Calculated properties

LDA predicts that tetragonal Cu4In3AuSn4 (space group #121) (remark: doubtful: it includes the strain energy of another functional's geometry) has an excess enthalpy over a mechanical mixture of P42/mmc CuInSn and P42/mmc CuAuSn of -7.226 meV/atom. LAK gives tetragonal Cu2InAuSn2 (space group #115) (remark: doubtful: it includes the strain energy of another functional's geometry) an excess enthalpy over a mechanical mixture of P42/mmc CuInSn and P42/mmc CuAuSn of 1.922 meV/atom.